Ca2Pd4CuGa3 intermetallic (No. 115)
functional: r²SCAN
imaginary dielectric function ε_2 (interband only) at 0.5 eV: 91
imaginary dielectric function ε_2 (interband only) at 0.75 eV: 48
imaginary dielectric function ε_2 (interband only) at 1 eV: 37
imaginary dielectric function ε_2 (interband only) at 1.25 eV: 31
imaginary dielectric function ε_2 (interband only) at 1.5 eV: 20
imaginary dielectric function ε_2 (interband only) at 2 eV: 12

PdCu4Al5 intermetallic (No. 123)
functional: r²SCAN
imaginary dielectric function ε_2 (interband only) at 3 eV: 13
imaginary dielectric function ε_2 (interband only) at 5 eV: 5.6

CaMg3Sn2 intermetallic (No. 12)
functional: r²SCAN
imaginary dielectric function ε_2 (interband only) at 0.5 eV: 20
imaginary dielectric function ε_2 (interband only) at 0.75 eV: 21
imaginary dielectric function ε_2 (interband only) at 1 eV: 16
imaginary dielectric function ε_2 (interband only) at 1.25 eV: 20
imaginary dielectric function ε_2 (interband only) at 1.5 eV: 25
imaginary dielectric function ε_2 (interband only) at 2 eV: 29

Ba2PtZn7 intermetallic (No. 115)
functional: r²SCAN
imaginary dielectric function ε_2 (interband only) at 0.5 eV: 95
imaginary dielectric function ε_2 (interband only) at 0.75 eV: 56
imaginary dielectric function ε_2 (interband only) at 1 eV: 40
imaginary dielectric function ε_2 (interband only) at 1.25 eV: 27
imaginary dielectric function ε_2 (interband only) at 1.5 eV: 21
imaginary dielectric function ε_2 (interband only) at 2 eV: 13

Zr9O2N4 (P-3c1)
functional: r²SCAN
imaginary dielectric function ε_2 (interband only) at 0.5 eV: 41
imaginary dielectric function ε_2 (interband only) at 0.75 eV: 31
imaginary dielectric function ε_2 (interband only) at 1 eV: 27
imaginary dielectric function ε_2 (interband only) at 1.25 eV: 22
imaginary dielectric function ε_2 (interband only) at 1.5 eV: 21
imaginary dielectric function ε_2 (interband only) at 2 eV: 14

YScPt2Ga2 intermetallic (No. 164)
functional: r²SCAN
imaginary dielectric function ε_2 (interband only) at 0.5 eV: 50
imaginary dielectric function ε_2 (interband only) at 0.75 eV: 25
imaginary dielectric function ε_2 (interband only) at 1 eV: 21
imaginary dielectric function ε_2 (interband only) at 1.25 eV: 16
imaginary dielectric function ε_2 (interband only) at 1.5 eV: 15
imaginary dielectric function ε_2 (interband only) at 2 eV: 8.9

Hf5Rh2In4 (Pbam)
functional: r²SCAN
imaginary dielectric function ε_2 (interband only) at 0.5 eV: 50
imaginary dielectric function ε_2 (interband only) at 0.75 eV: 49
imaginary dielectric function ε_2 (interband only) at 1 eV: 40
imaginary dielectric function ε_2 (interband only) at 1.25 eV: 31
imaginary dielectric function ε_2 (interband only) at 1.5 eV: 30
imaginary dielectric function ε_2 (interband only) at 2 eV: 25

Ti6CO2N3 (No. 12)
functional: r²SCAN
imaginary dielectric function ε_2 (interband only) at 3 eV: 3.7
imaginary dielectric function ε_2 (interband only) at 5 eV: 6.3